DFT results

r2SCAN predicts that Hf diffusion along the coincidence interface of Cu(111) with Ti-terminated TiN(111) (matched at 4:3 surface cells, rotated by 30°, TiN strained by -2.4% and -2.4%) (remark: this method missed its lab check; an idealized interface; may depend on the cell's width) has a hafnium interstitial or interstitialcy migration barrier in the [-101] direction of 1.97 eV and a hafnium interstitial or interstitialcy migration barrier in the [1-21] direction of 1.97 eV.